Computed values

* Ag2GaBSe4 (I-4), temperature: 300, carriers: electrons, doping: 19: DFT (r2SCAN) ratio of the best axis's peak power factor with electrons at 300 K by AMSET to the worst axis's at that doping 1.0, peak figure of merit with electrons at 300 K for an assumed lattice 0.17, electrons' deformation potential 6.5 eV, electronic permittivity, as AMSET was given it 8.0, static permittivity, as AMSET was given it 10.7, polar phonon's effective energy 22 meV
* CaBi2O6 (P-31m), temperature: 300, carriers: electrons, doping: 19: DFT (r2SCAN) ratio of the best axis's peak power factor with electrons at 300 K by AMSET to the worst axis's at that doping 1.4, peak figure of merit with electrons at 300 K for an assumed lattice 0.09, electrons' deformation potential 4.4 eV, electronic permittivity, as AMSET was given it 4.3, static permittivity, as AMSET was given it 11.2, polar phonon's effective energy 52 meV
* Ag3SbS4 (Pmn21), temperature: 300, carriers: electrons, doping: 19: DFT (r2SCAN) ratio of the best axis's peak power factor with electrons at 300 K by AMSET to the worst axis's at that doping 1.0, peak figure of merit with electrons at 300 K for an assumed lattice 0.16, electrons' deformation potential 3.6 eV, electronic permittivity, as AMSET was given it 8.0, static permittivity, as AMSET was given it 10.5, polar phonon's effective energy 23 meV
* Sn2MgO5 (Cmcm), temperature: 300, carriers: electrons, doping: 19: DFT (r2SCAN) ratio of the best axis's peak power factor with electrons at 300 K by AMSET to the worst axis's at that doping 1.0, peak figure of merit with electrons at 300 K for an assumed lattice 0.09, electrons' deformation potential 6.2 eV, electronic permittivity, as AMSET was given it 3.5, static permittivity, as AMSET was given it 9.3, polar phonon's effective energy 66 meV
* sodalite-type Al6Ca4O13, temperature: 300, carriers: electrons, doping: 19: DFT (r2SCAN) ratio of the best axis's peak power factor with electrons at 300 K by AMSET to the worst axis's at that doping 1.0, peak figure of merit with electrons at 300 K for an assumed lattice 0.08, electrons' deformation potential 0.9 eV, electronic permittivity, as AMSET was given it 2.6, static permittivity, as AMSET was given it 6.4, polar phonon's effective energy 50 meV